Computed values

[r2SCAN+rVV10] TeSe3O (space group P1): lattice thermal conductivity in its best direction at 300 K by the Boltzmann equation in r2SCAN = 0.72 W/(m K)
[r²SCAN] MgCu2GeTe4 (space group I-42m): lattice thermal conductivity in its best direction at 300 K by the Boltzmann equation in r2SCAN = 6.86 W/(m K)
[r²SCAN] zincblende MgS: lattice thermal conductivity in its best direction at 300 K by the Boltzmann equation in r2SCAN = 43.36 W/(m K)
[r2SCAN+rVV10] HgCuAgSiS4 (space group I-4): lattice thermal conductivity in its best direction at 300 K by the Boltzmann equation in r2SCAN = 0.83 W/(m K)
[r²SCAN] inverse spinel In2MgO4 (space group Imma): lattice thermal conductivity in its best direction at 300 K by the Boltzmann equation in r2SCAN = 21.57 W/(m K)
[r²SCAN] DyKTe2 (space group R-3m): lattice thermal conductivity in its best direction at 300 K by the Boltzmann equation in r2SCAN = 3.25 W/(m K)
[r2SCAN+rVV10] ordered MgTe0.25S0.75 (space group R3m): lattice thermal conductivity in its best direction at 300 K by the Boltzmann equation in r2SCAN = 14.97 W/(m K)
[r2SCAN+rVV10] PbGe3Se4 (space group Pm): lattice thermal conductivity in its best direction at 300 K by the Boltzmann equation in r2SCAN = 2.75 W/(m K)